Computed values

wurtzite CoO(0001) with 5.7 bridging OH per nm² (a model of cobalt's native oxide), carrying the product of MoO2Cl2 → MoO2Cl* + Cl*, reaction MoO2Cl* + H2 → MoHOCl(OH)*, 1.40 nm² cell
functional: r²SCAN+rVV10
remark: other bonds change too
H-O distance of the bond formed in the reaction, in the product geometry: 0.98 Å
Mo-H distance of the bond formed in the reaction, in the product geometry: 1.71 Å